Simulation summary

| crystal | symmetry | system | functional | result |
|---|---|---|---|---|
| antiperovskite La3InO | - | - | r2SCAN+rVV10 | net spin moment 0.00 Bohr magnetons per atom |
| Ga15AlN16 | P3m1 | - | r2SCANh | volume per atom 11.2 Å^3/atom |
| TaCu26 | Fm-3m | - | r2SCAN | net spin moment 0.00 Bohr magnetons per atom |
| inverse perovskite Ba3PbO | Pm-3m | - | PBEsol, harmonic | PBEsol frequency of the lowest zone-center optical mode (imaginary given as negative) 42 cm^-1; ω_max(Γ) (PBEsol, no NAC) 156 cm^-1; PBEsol-calculated frequency of the lowest-lying cell-doubling phonon (negative for an unstable mode) -13 cm^-1; PBEsol frequency of the most unstable phonon mode (negative, or 0 if no mode is unstable) -13 cm^-1; maximum phonon frequency (PBEsol) 284 cm^-1 |
| Sc2Au | Pnma | (102) surface | r2SCAN | work function 2.97 eV |
| Ga27As26N | F-43m | - | r2SCAN | net spin moment 0.00 Bohr magnetons per atom |
| LiSn3 | I4/mmm | - | r2SCAN+rVV10 | heat of formation -0.07 eV/atom |
| Sr2CuO2Br | R-3m | (10-17) facet | r2SCAN | γ_surf 0.57 J m-2 |